Computed values

## Si0.5Ge0.5(100) with OH on each dimer's Si and H on its Ge, alternating sides along the row, recoil ejection of Si(OH) from the surface, center-of-mass impulse on Si(OH) along the outward normal, with its Si atom 2.10 Å below the highest atom and 3 Si-Ge bonds to the substrate, cell area 1.22 nm², T = 0 K
DFT (r2SCAN) results
mean length of its Si-Ge bonds to the surface (before the kick): 2.41 Å
Si-O bond length within the group (before the kick): 1.66 Å
O-H bond length within the group (before the kick): 0.96 Å
total Bader charge of the group (before the kick): 0.36 e